Calculated properties

Within HSE06 on r2SCAN geometries, an In atom (neighbours O at 2.02, 2.06, 2.12 and 2.13 Å; H at 2.06 Å; nearest metal Zn at 3.27 Å; 2.06 Å from the defect) at an O vacancy holding one H (charge 0; as H on metal; the missing O was bonded to 1 In, 1 Ga and 1 Zn; nearest metals Ga at 1.3 Å, Zn at 2.2 Å, In at 2.3 Å, In at 3.1 Å and Ga at 3.5 Å) in amorphous phase of InGaZnO4 (270 K/ps quench) (remark: a learned potential made the glass; it may ionize in a larger cell; this form is never the stable one in HSE06) is found to have an integrated s spin density within the atom's PAW sphere of 0.010 electrons, an α minus β p-electron population in the atom's PAW sphere of 0.012 electrons and a l = 2 spin population in the atom's PAW augmentation sphere of 0.006 electrons.